Computed values

Calculations on [Ge(OH)6]²⁻(aq) + C6H6O3(aq) ⇌ [Ge(C6H5O3)(OH)5]²⁻(aq) + H2O (ligand, in any protonation state: maltolate) with ωB97M-V/SMD//B3LYP-D4 with 12 explicit outer waters (remark: not checked against measurements, and ωB97M-V/SMD's mean absolute error on binding constants is 2.5 log units) yield a log10 equilibrium constant (25 °C) of 3.6 and a standard Gibbs free energy of reaction at 25 °C of -20.4 kJ mol⁻¹.

Calculations on Ga_Ta in a-Ni50Ta50 (averaged over sites) with RPBE on r2SCAN geometries (remark: not checked against measurements; a learned potential made the glass; only 2 sites gave a value; sites were chosen for an easy hop of the host's atom) yield an impurity–vacancy binding energy with a neighboring V_Ta (positive values mean attraction) of 0.04 eV and a migration energy for exchange with a neighbouring Ta vacancy of 0.23 eV.

Calculations on an O atom (neighbours Ga at 1.88 Å (which has 4 O), In at 2.04 Å (4 O), In at 2.19 Å (4 O); 3.09 Å from the defect) at an O vacancy (charge +2; the missing O was bonded to 1 In, 1 Ga and 1 Zn; nearest metals In at 2.4 Å, Zn at 2.5 Å, Ga at 3.0 Å, Ga at 3.4 Å and Zn at 3.8 Å) in amorphous InGaZnO4 of low density (4.75 g/cm³) (1 eV broadening, energy scale calibrated to ZnO's measured peak) with r2SCAN with a full core hole (remark: not checked against measurements; a learned potential made the glass; includes a lasting rearrangement of the glass) yield an O K-edge XAS peak cross-section (1st of 2 peaks) of 0.95 Mb and a σ_peak (O K-edge, 2nd of 2 peaks) of 0.59 Mb.

With harmonic transition-state theory on r2SCAN+rVV10//rev-vdW-DF2, we obtain for the reaction SiBrN(CH3)2* → N(CH3)2* + SiBr* on Si-terminated ZrSi2(021) (axes c < a < b) (remark: the same calculation in rev-vdW-DF2 missed its lab check on barriers) a base-10 logarithm of the forward reaction rate constant in s⁻¹ at 200 °C of 6.6, a base-10 logarithm of the forward reaction rate constant in s⁻¹ at 300 °C of 7.6, a base-10 logarithm of the forward reaction rate constant in s⁻¹ at 400 °C of 8.2 and a log10 of the reverse rate constant in s⁻¹ at 300 °C, per site at unit coverages of 1.9.

With RPBE//rev-vdW-DF2, we obtain for the reaction Al(N(CH3)2)(iPr-amd)* → Al(N(CH3)2)* + iPr-amd* on Al/Cu-terminated η2-CuAl(001) (axes b < c < a) (iPr-amd: N,N'-diisopropylacetamidinate) (remark: this method puts whole depositions too far uphill) a surface reaction energy ΔE, each adsorbate in its own cell of 0.07 eV.

Calculations on Al on Mg's site next to N on O's site in MgO (Fm-3m) (charge +1, spin 1/2, about C2v symmetry, nucleus: N with 1 Al at 1.98 Å and 5 Mg at 2.15 to 2.24 Å, part of the defect and with the most spin) with r2SCAN on HSE06 geometries (remark: in a test radical the isotropic part was over 25% off the all-electron value) yield a ¹⁴N isotropic hyperfine coupling constant of 36.3 MHz and a nitrogen-14 anisotropic hyperfine parameter (A∥ − a)/2 of 35.4 MHz.

With PBEsol on rescaled r2SCAN geometries, we obtain for Cl trapped at a vacancy of Ti in TiAlN2 (I41/amd) (remark: not checked against measurements; the small cell strains the interstitial, raising its energy; the lone vacancy reconstructs, with one Al atom moved from its own site to a site of Ti) a log10 of the vacancy concentration per host atom required to trap 50% of the Cl at 100 °C of -23.9, a log10 of the vacancy concentration per host atom required to trap 50% of the Cl at 400 °C of -13.1 and a log10 of the vacancy concentration per host atom required to trap 50% of the Cl at 800 °C of -8.0.

With a mean-field microkinetic model on rev-vdW-DF2 (worse than guessing on published processes), we obtain for thermal ALD of Ti5Si3 on Si/Ti-terminated Ti5Si3(0001) from TiCpCl3, then Si3H8 (doses: 10 Pa for 2 s then 100 Pa for 10 s, with 5 s purges) (remark: this model missed its lab check; the model has no sink for the precursor's carbon, so any that stays limits growth; no growth of Ti5Si3, with solid SiC favoured; that may be false, as this functional puts deposition too far uphill) a net Si growth per cycle at 300 °C of 0.00 atoms/nm², a net Ti growth per cycle at 300 °C of 0.00 atoms/nm², a net Si growth per cycle at 400 °C of 0.00 atoms/nm² and a net Ti growth per cycle at 400 °C of 0.00 atoms/nm².

With ωB97M-V/SMD//B3LYP-D4, we obtain for OH⁻ attack on a TaO(OH)2-OTaO(OH)2 cluster representing Ta2O5 with Ta–O bond rupture in aqueous medium (reactants plus 4 explicit H2O, etchant conc. 1 M, hydrolysis route) (remark: this method missed its lab check; the metal has fewer neighbors than in many solids, so may react far more easily than its film; the metal may hold too few waters; ωB97M-V's barriers on metals are below measured ones; forms with a further bridge, which can be much lower, were left out) a gas-phase electronic contribution to ΔG‡ at 25 °C of 61.6 kJ mol⁻¹, a ΔΔG‡_solv (continuum model, 25 °C) of -11.7 kJ mol⁻¹, a contribution of the zero-point energy change to the free energy of activation at 25 °C of 2.9 kJ mol⁻¹, a thermal enthalpy term ΔH‡_therm of the Gibbs energy of activation at 25 °C of -3.4 kJ mol⁻¹ and an entropic component of the activation free energy (−TΔS, 25 °C) of 7.3 kJ mol⁻¹.

With transition-state theory with Eckart tunneling on PBE0-D3(BJ)//ωB97X-D3(BJ), we obtain for the metathesis reaction W(CH3)6 + GeH4 → WH(CH3)5 + GeH3CH3 in the gas phase (remark: not checked against measurements) a log10(k∞/cm³ molecule⁻¹ s⁻¹) at 100 °C of -26.6, a log10(k∞/cm³ molecule⁻¹ s⁻¹) at 200 °C of -24.1, a log10(k∞/cm³ molecule⁻¹ s⁻¹) at 300 °C of -22.5 and a log10(k∞/cm³ molecule⁻¹ s⁻¹) at 400 °C of -21.3.

Calculations on the molecular O2 interstitial defect in amorphous InGaO (In/Ga = 1/2) (sites beside voids, averaged) with HSE06 (remark: a learned potential made the glass; not checked against measurements; it may sooner change its charge at most sites; a lower hop is often missed; one hop doesn't show how mobile it is; the sites that gave a value needn't be typical) yield a barrier height of the easiest single hop of O2 to a new site, charge state 0 of 1.59 eV.

With transition-state theory on r2SCAN+rVV10, we obtain for a single Mo adatom on W-substituted Al(111) (W in 1/4 of the top layer) (remark: not checked against measurements; a lower route may have been missed; the adatom is partly embedded, or the surface buckles under it; the added element's arrangement is assumed) a per-path rate constant for hopping in the lowest-barrier direction at 25 °C of 1.8e-16 s⁻¹, a per-path rate constant for hopping in the lowest-barrier direction at 100 °C of 1.1e-10 s⁻¹, a per-path rate constant for hopping in the lowest-barrier direction at 250 °C of 0.00041 s⁻¹ and a per-path rate constant for hopping in the lowest-barrier direction at 400 °C of 1.9 s⁻¹.

Calculations on an O atom (bonded to 4 In; 3.64 Å from the defect) at an O vacancy (charge 0; the missing O was bonded to 4 In; nearest metals In at 1.9 Å, In at 2.1 Å, In at 2.3 Å, In at 2.8 Å and In at 3.9 Å) in amorphous In2O3 with HSE06 on r2SCAN geometries (remark: such values missed their lab check; a learned potential made the glass; the structure isn't a minimum in HSE06; it may ionize in a larger cell) yield an electric quadrupole coupling constant C_Q of the O-17 nucleus of 2.28 MHz.

Calculations on an antiparallel CdCl2/ZrSe2 heterobilayer with AbC BaC stacking (CdCl2 on top) (stacking order: bottom → top, anions: uppercase, in-plane lattices: strained to match) with rev-vdW-DF2 (remark: not checked against measurements; sensitive to the choice of valence shells) yield a relative stacking energy (AbC AcB set to zero) of 9.38 meV per unit cell and an interlayer spacing d (between the facing atomic planes) of 3.095 Å.

With HSE06 ΔSCF on r2SCAN+rVV10 geometries, we obtain for an O atom (in C7H5CoO2; bonded to C, and to 2 Hf of the surface) of reacted CoCp(CO)2 (turned into C7H7CoNO2 (with NH2 from the slab, on Hf)) on aminated m-HfO2(001) surface with bridging NH2 and bridging OH coverages of 3.8 and 3.8 nm⁻², respectively (adsorbate coverage of 0.95 per nm²) (remark: its lab check passed, but had no case like this; the surface is metastable, as it has a lower form; other products may be lower; less sure, as electrons probably drifted into a level that the hole pulls down) a binding energy Eb of the oxygen 1s level with respect to the vacuum level of the surface without adsorbates (calibrated to one measured line) of 536.35 eV and an O 1s binding energy shift relative to the substrate peak of 1.65 eV.

Calculations on the aqueous cleavage of the Si-C bond of Si(OH)3-CH3 (a cluster model of a low-k organosilicate) by acid hydrolysis with H3O⁺ (6 further explicit waters, etchant at 1 mol/L, dissociative path) with ωB97M-V/C-PCM//B3LYP-D4 (remark: this method missed its lab check; the change with temperature is unreliable; probably too high, as the hydronium must stay beside the bond) yield a log10 of the Eyring rate constant per bond (s⁻¹) at 80 °C and 1 M etchant of -14.4 and a log10 of the Eyring rate constant per bond (s⁻¹) at 160 °C and 1 M etchant of -11.2.